Computed values

Sc4O3S3 (space group R32), neutral O vacancy, 30-atom cell by r²SCAN → mean radial displacement of the defect's first coordination shell (positive outward) 0.181 Å, largest displacement of a host atom 0.268 Å
CoNi3Si8 (space group Cmmm), neutral Si vacancy (next to 4 Ni), 24-atom cell by GGA-PBEsol → mean radial displacement of the defect's first coordination shell (positive outward) 0.033 Å, largest displacement of a host atom 0.060 Å
Hf3TiC2N2 (space group R3m), neutral V(Hf) center (site 1 of 3), supercell size: 32 atoms by r²SCAN → mean radial displacement of the defect's first coordination shell (positive outward) 0.101 Å, largest displacement of a host atom 0.126 Å
Ti2Cd (space group I4/mmm), neutral V(Ti) center, supercell size: 27 atoms by r²SCAN → mean radial displacement of the defect's first coordination shell (positive outward) -0.026 Å, largest displacement of a host atom 0.056 Å
Si4N4SeO (space group Cm), neutral V(N) center (site 2 of 2), supercell size: 30 atoms by GGA-PBEsol → mean radial displacement of the defect's first coordination shell (positive outward) -0.105 Å, largest displacement of a host atom 0.273 Å
Hf2TiVO8 (space group Cmm2), neutral vanadium antisite on the Hf site (site 2 of 2), supercell size: 24 atoms by GGA-PBEsol → mean radial displacement of the defect's first coordination shell (positive outward) -0.094 Å, largest displacement of a host atom 0.150 Å
marcasite-type ruthenium diphosphide (space group Pnnm), neutral V(Ru) center, supercell size: 24 atoms by r²SCAN → mean radial displacement of the defect's first coordination shell (positive outward) -0.072 Å, largest displacement of a host atom 0.207 Å
Ga4Se3S (space group P3m1), neutral V(S) center, supercell size: 32 atoms by r²SCAN+D3(BJ) → mean radial displacement of the defect's first coordination shell (positive outward) -0.107 Å, largest displacement of a host atom 0.107 Å
Ga2SeS (space group P3m1), neutral V(S) center (site 4 of 4), supercell size: 48 atoms by PBE+D3(BJ) → mean radial displacement of the defect's first coordination shell (positive outward) -0.318 Å, largest displacement of a host atom 0.318 Å
TaWMo2Se8 (space group Pmm2), neutral W(Mo) center (site 2 of 2), supercell size: 24 atoms by PBE+D3(BJ) → mean radial displacement of the defect's first coordination shell (positive outward) 0.002 Å, largest displacement of a host atom 0.006 Å
cristobalite-type BPO4 (space group I-4), neutral O vacancy, 30-atom cell by r²SCAN → mean radial displacement of the defect's first coordination shell (positive outward) -0.259 Å, largest displacement of a host atom 0.513 Å
γ-lithium aluminate, neutral V(O) center, supercell size: 32 atoms by GGA-PBEsol → mean radial displacement of the defect's first coordination shell (positive outward) 0.011 Å, largest displacement of a host atom 0.266 Å
MgZn5O6 (space group R3), neutral V(O) center (site 3 of 4), supercell size: 24 atoms by GGA-PBE → mean radial displacement of the defect's first coordination shell (positive outward) -0.192 Å, largest displacement of a host atom 0.254 Å
4H-GeC (space group P63mc), neutral Ge vacancy (site 1 of 2), under -2% of biaxial strain in the (0001) plane, 32-atom cell by GGA-PBEsol → mean radial displacement of the defect's first coordination shell (positive outward) 0.145 Å, largest displacement of a host atom 0.165 Å
Mo6InAs (space group Pm-3), neutral As-on-In antisite, 32-atom cell by GGA-PBEsol → mean radial displacement of the defect's first coordination shell (positive outward) -0.056 Å, largest displacement of a host atom 0.057 Å
SnSiC2 (space group P-4m2), neutral Sn vacancy, 32-atom cell by r²SCAN → mean radial displacement of the defect's first coordination shell (positive outward) 0.028 Å, largest displacement of a host atom 0.203 Å